{"compound": "trigonal magnesium cadmium mercury telluride (MgCd2HgTe4)", "space_group": "P3m1, No. 156", "system": "(11-20) facet, 11.5 Å slab", "method": "r²SCAN", "electron affinity [eV]": 3.9}
{"compound": "YAlC", "space_group": "Cmcm", "method": "rMS-RPBEl", "remark": "doubtful: it includes the strain energy of another functional's geometry", "formation energy [eV per atom]": -0.5}
{"compound": "Sn3Si3N8", "space_group": "C2", "method": "GW (G0W0 from r²SCAN)", "calculated widest gap near the Fermi level [eV]": 2.817, "calculated gap between filled and empty levels [eV]": 2.817}
{"compound": "SnGeBi4Te8", "space_group": "Cm", "system": "sheet, 1 layer", "method": "rev-vdW-DF2", "formation energy [eV per atom]": -0.1}
{"compound": "calcium manganese bromide (Ca2MnBr6)", "system": "neutral vacant calcium site in a sheet, 27-atom cell, chemical potentials of the pure elements", "method": "HSE06", "formation energy [eV]": 8.1}
{"compound": "InGa3Te4", "space_group": "P63mc", "system": "Al substituting for Ga (site 3 of 3), 1 in 18", "method": "HSE06+D3(BJ)", "calculated widest gap near the Fermi level [eV]": 0.961, "calculated gap between filled and empty levels [eV]": 0.961}
{"compound": "orthorhombic titanium vanadium carbide (Ti3VC3)", "space_group": "Cmcm, No. 63", "system": "neutral vacant titanium site (site 2 of 2), 28-atom supercell", "method": "r²SCAN+D3(BJ)", "remark": "doubtful: the average over energy may be far from the value at the Fermi level itself, and can even change the other way", "density of states within about 0.4 eV of the Fermi level [states/eV per atom]": 0.490}
{"compound": "tetragonal Ni2Pt2GeSi", "space_group": "P4mm, No. 99", "system": "neutral germanium on the nickel site, 24-atom supercell", "method": "optB88-vdW", "density of states within about 0.4 eV of the Fermi level [states/eV per atom]": 0.411}
{"compound": "rhombohedral hafnium zirconium carbide (Hf4Zr3C7)", "space_group": "R3m, No. 160", "system": "neutral vacant carbon site (site 5 of 7), 42-atom cell, chemical potentials of the pure elements", "method": "HSE06", "remark": "doubtful: it includes the strain energy of another functional's geometry", "formation energy [eV]": 0.8}
{"compound": "rhombohedral Sr5Mg intermetallic", "space_group": "R32, No. 155", "method": "PBEsol", "density of states within about 0.2 eV of the Fermi level [states/eV per atom]": 1.226}
{"compound": "211 MAX phase AlV2C", "method": "WC", "density of states within about 0.4 eV of the Fermi level [states/eV per atom]": 0.547}
{"compound": "Ca3Zn", "space_group": "Pnma", "system": "(010) surface, 9.9 Å film", "method": "HSE06", "work function [eV]": 2.6}
{"compound": "tetragonal RuPdGa2 intermetallic", "space_group": "P4/mmm, No. 123", "system": "(110) facet, 8.6 Å slab", "method": "LDA", "calculated band gap [eV]": 0.0}
{"compound": "layered RhLiO2(11-20) surface", "space_group": "R-3m, No. 166", "system": "4.6 Å slab", "method": "MACE-MPA-0 (machine-learned potential)", "surface energy [J/m²]": 1.6}
{"compound": "Mn2Ag13Bi6O18", "space_group": "R3m", "system": "close pair", "method": "PBEsol", "lattice constant a [Å]": 10.15, "lattice constant c [Å]": 20.28, "shortest distance between the two Mn atoms [Å]": 2.656}
{"compound": "triclinic Ge3SSeTe", "space_group": "P1, No. 1", "system": "neutral vacant germanium site (next to 2 S, 3 Se and 1 Te), 36-atom cell, chemical potentials of the pure elements", "method": "r²SCAN", "formation energy [eV]": 0.2}
{"compound": "K2TlInO4", "space_group": "P2/m", "method": "DD-r²SCANH", "calculated widest gap near the Fermi level [eV]": 3.505, "calculated gap between filled and empty levels [eV]": 3.505}
{"compound": "stannite CdCu2GeSe4", "method": "PBEsol", "formation energy [eV per atom]": -0.3}
{"compound": "SnZnSe2", "space_group": "P63mc", "system": "sheet, 3 layers", "method": "r²SCAN+D3(BJ)", "remark": "doubtful", "electron affinity [eV]": 6.4}
{"compound": "trigonal CaMg3Al8 intermetallic", "space_group": "P3m1, No. 156", "system": "neutral vacant aluminum site (site 3 of 4), 36-atom supercell", "method": "SCAN+rVV10", "density of states within about 0.4 eV of the Fermi level [states/eV per atom]": 0.428}
{"compound": "orthorhombic Lu2HfIn5 intermetallic", "space_group": "Cmmm, No. 65", "method": "HSE06", "formation energy [eV per atom]": -0.3}
{"compound": "cubic Nb3Mo13 intermetallic", "space_group": "Pm-3m, No. 221", "system": "neutral vacant molybdenum site (site 4 of 4), Mo-rich limit, 32-atom supercell", "method": "vdW-DF2", "remark": "doubtful: it includes the strain energy of another functional's geometry", "formation energy [eV]": 2.1}
{"compound": "monoclinic CrRh3Pt2 intermetallic", "space_group": "Cm, No. 8", "method": "PET-OMat-S (machine-learned potential)", "elastic Debye temperature [K]": 356.8}
{"compound": "TaNb2Ge6", "space_group": "C222", "system": "Hf substituting for Ta, 1 in 4", "method": "r²SCAN", "substitution energy [eV]": -0.7}